Calculated properties

Compound & Symmetry & Theory & Computed least direct gap [eV] \\
\hline
KBBr4 & Cmcm & PBE & 4.56 \\
Cs2(O2)(OH)·H2O & P1 & HSE06 & 2.69 \\